Simulation summary

| Formula | Space group | Theory | Transverse speed of sound in a polycrystal [km/s] | Elastic Debye temperature [K] |
|---|---|---|---|---|
| Sc4Zr2ZnGaC2 | I4/mmm, No. 139 | HSE03 | 4.517 | 565.5 |
| Zr4Bi3AsSe4 | Cm | GGA-PBEsol | 2.330 | 271.6 |
| MgCdZnSe2S | C2 | PET-OMAD-S (machine-learned potential) | 2.010 | 232.5 |
| ZnGa2S2Te2 | C2, No. 5 | GGA-PBEsol | 2.182 | 246.4 |